First-principles data

Compound & Space group & System & Method & Result \\
\hline
GaZr$_{2}$Y & #63 & (0 1 0) facet, 10.3 Å film & rMS-RPBEl & average DOS within approximately ±0.2 eV of the Fermi level 1.177 states/eV per atom \\
Pd2Ni & I4/mmm & - & HSE06 hybrid DFT & average DOS within approximately ±0.2 eV of the Fermi level 0.307 states/eV per atom; spin polarization ratio near the Fermi energy -36.99 %; largest local spin magnetic moment μ$_{spin}$ 1.338 Bohr magnetons \\
Ca2MgPt2 & Immm & (100) surface, 6.4 Å film & r2SCAN+rVV10+SOC & average DOS within approximately ±0.2 eV of the Fermi level 0.412 states/eV per atom \\
AuV$_{4}$SiC$_{2}$ & #187 & (11$\bar{2}$0) facet, 5.8 Å film & HSE06 hybrid DFT & average DOS within approximately ±0.2 eV of the Fermi level 0.530 states/eV per atom \\